Q: What does DD-PBE0 on HSE06 geometries give for the C–Pt complex (C_i–Pt_Si) in diamond cubic silicon (No. 227) (charge +1, spin 1/2, about Cs symmetry, nucleus: Si with 1 C at 1.84 Å, 3 Si at 2.33 to 2.44 Å and 1 Pt at 2.68 Å, 1.84 Å from the atom with the most spin)?
A: The net spin on the atom (in its Voronoi cell) is 0.013 electrons.

Q: What does PBEsol on HSE06 geometries give for a Fe interstitial defect (Fe_i) in zinc-blende SiGe (an ordered alloy, charge +1, spin 3/2, about C3v symmetry, nucleus: Si with 4 Ge at 2.40 Å, 4.62 Å from the atom with the most spin, mean of 3 alike)?
A: The net spin on the atom (in its Voronoi cell) is 0.006 electrons.

Task: estimate the r²SCAN on HSE06 geometries result for the O–C complex (O_i–C_Si) in quartz (silicon dioxide) (No. 154) (charge +1, spin 1/2, about C1 symmetry, nucleus: Si with 4 O at 1.61 to 1.62 Å, 3.75 Å from the atom with the most spin).
Answer: net spin on the atom (in its Voronoi cell) 0.000 electrons

Task: estimate the r²SCAN on HSE06 geometries result for the H–Mg complex (H_i–Mg_Si) in 4H-silicon carbide (4H polytype, charge +1, spin 1, on the quasi-cubic site of Si, about Cs symmetry, nucleus: Si with 4 C at 1.85 to 1.90 Å, 3.74 Å from the atom with the most spin).
Answer: net spin on the atom (in its Voronoi cell) -0.002 electrons

Task: estimate the DD-PBE0 on HSE06 geometries result for interstitial H next to interstitial H in β-Si3N4 (P63/m) (charge -1, spin 1/2, about Cs symmetry, nucleus: Si with 4 N at 1.71 to 1.73 Å, 3.13 Å from the atom with the most spin, mean of 2 alike) (remark: this charge is never the stable one).
Answer: net spin on the atom (in its Voronoi cell) 0.022 electrons

Q: What does r²SCAN on HSE06 geometries give for a W interstitial defect (W_i) in monoclinic hafnia (No. 14) (charge -1, spin 1/2, about C1 symmetry, nucleus: Hf with 7 O at 2.07 to 2.24 Å, 2.88 Å from the atom with the most spin)?
A: The net spin on the atom (in its Voronoi cell) is 0.022 electrons.

Task: estimate the DFT-HSE06 result for the vacancy–Sn complex (V_In–Sn_In) in c-indium(III) oxide (charge -1, spin 1/2, on the In site with 6 O at a mean 2.18 Å and the In site with 6 O at a mean 2.19 Å, about C1 symmetry, nucleus: In with 6 O at 2.12 to 2.23 Å, 4.7 Å from the atom with the most spin) (remark: this charge is never the stable one).
Answer: net spin on the atom (in its Voronoi cell) 0.000 electrons, net s spin on the atom (in its PAW sphere) -0.001 electrons and net d spin on the atom (in its PAW sphere) 0.001 electrons

Task: estimate the DD-PBE0 on HSE06 geometries result for Cu on the Ti site (Cu_Ti) in rutile titania (charge -1, spin 1, about D2h symmetry, nucleus: Ti with 6 O at 1.92 to 2.00 Å, 3.54 Å from the atom with the most spin, mean of 4 alike).
Answer: net spin on the atom (in its Voronoi cell) 0.008 electrons